antipolar orthorhombic (Pbca) Hf0.75Zr0.25O2 with Ge on 3.12% of the cation sites, stress-free, one quasi-random Hf23Zr8GeO64 cell by r2SCAN+rVV10 → mean Bader charge on Ge atoms 2.48 e, mean Bader charge on Hf atoms 2.73 e, mean Bader charge on Zr atoms 2.69 e, mean Bader charge on O atoms -1.36 e